First-principles data

1. Hg2PBr (R3m): DFT (LDA) V/N 28.1 Å³/atom
2. Ru5Ir3Ag2 (Cmmm): DFT (PBE) density 14.63 g/cc, mean nearest-neighbor separation 2.689 Å, unit-cell edge length a 3.879 Å, cell length b 19.50 Å, length of lattice vector c 3.896 Å, average distance from the Ir site to its 12 nearest neighbors 2.738 Å
3. ordered Hf0.5Zr0.5O2 (I41/a): SevenNet-0+D3(BJ) (machine-learned potential) V/N 11.3 Å³/atom
4. alpha-Si3N4, (0001)-plane biaxial strain: -1%: PBE+D3(BJ) CBM effective mass 0.70 m0 [expt.: Si3N4 (amorphous): electron mass 0.5 m_e (film, approximate value)]
5. ordered ZnSn0.5Si0.5O3 (R3), (0001)-plane biaxial strain: +1.2%: PBE0@PBE calculated VBM–CBM gap 4.82 eV
6. CuCr2S2Te2 (Cm), -2.25% biaxial (100) strain at constant perpendicular cell length: DFT (PBEsol) (remark: doubtful) electronic DOS in a window of about ±0.4 eV centered on the Fermi energy 0.403 states/eV per atom, degree of spin polarisation around E_F 25.71 %, largest atomic spin magnetic moment 2.398 Bohr magnetons, energy difference ΔE with respect to the unstrained lattice -17.79 meV/atom, avg. in-plane stress (+ = tension) -1.589 GPa
7. Nb2TiVO8 (Cm), -0.75% [010] uniaxial strain: DFT (PBEsol) maximum first-shell bond length around vanadium 2.190 Å, average lateral strain 0.294 %
8. NbWCr2N2 (P4mm): DFT (PBE) (remark: doubtful: the average over energy may be far from the value at the Fermi level itself, and can even change the other way) electronic DOS in a window of about ±0.2 eV centered on the Fermi energy 0.402 states/eV per atom
9. ordered Hf0.5Ti0.5S2 (Cmmm): MACE-MPA-0 (machine-learned potential) (remark: without LO-TO splitting) highest phonon wavenumber at q = 0 (without LO–TO splitting) 380 cm^-1
10. Ge3SiO8 (C2/m), -2.4% uniaxial strain along [100], other dimensions held: hybrid DFT (HSE06) calculated minimum direct band gap 4.633 eV
11. ordered Ta0.5Nb0.5As0.5P0.5 (Cm), (010)-plane biaxial strain: -2.25%: DFT (LDA) electronic DOS in a window of about ±0.2 eV centered on the Fermi energy 0.153 states/eV per atom
12. CuGaI4 (P2/m): r2SCAN+D3(BJ) shortest Cu nearest-neighbour distance 2.818 Å, maximum first-shell bond length around copper 2.825 Å